Computed values

monoclinic cobalt monogermanide (100) surface (#12), 11.3 Å thick layer / LDA / surface energy: 2.17 J/m2
matlockite-type SrFBr (P4/nmm), (100) surface, 8.3 Å film / r²SCAN / surface energy: 0.51 J/m2
orthorhombic InGaAsSb (100) surface (#25), 19.7 Å thick layer / LDA (remark: doubtful: it includes the strain energy of another functional's geometry) / surface energy: 0.54 J/m2
orthorhombic TiCoNi2Al2 (010) surface (#38), 4.0 Å thick layer / EAM (force field) / surface energy: 1.40 J/m2
SiC (Pmma), (100) surface, 6.0 Å film / non-SCC DFTB (tight binding) / surface energy: 1.29 J/m2; vs experiment: SiC (hexagonal, P63mc): mean surface energy 3 J/m²
tetragonal YMnAs2 (100) surface (#129), 7.7 Å thick layer / MACE-MPA-0 (machine-learned potential) / surface energy: 1.04 J/m2
orthorhombic TiTa (010) surface (#65), 4.6 Å thick layer / EAM (force field) / surface energy: 1.65 J/m2
trigonal SnSi3C4 (11-20) surface (#156), 6.4 Å thick layer / GGA-PBEsol / surface energy: 2.20 J/m2
ScCu3In2O6 (C2/m), (010) surface, 14.8 Å film / r²SCAN+rVV10 / surface energy: 1.25 J/m2
orthorhombic Ti3MoN2 (010) surface (#44), 4.1 Å thick layer / GGA-PBEsol / surface energy: 2.05 J/m2
orthorhombic HfTiNbN3 (010) surface (#44), 8.7 Å thick layer / GGA-PBEsol / surface energy: 1.62 J/m2
tetragonal LaCu2Ge2 (100) surface (#139), 6.4 Å thick layer / r²SCAN+rVV10 (remark: doubtful: it includes the strain energy of another functional's geometry) / surface energy: 1.64 J/m2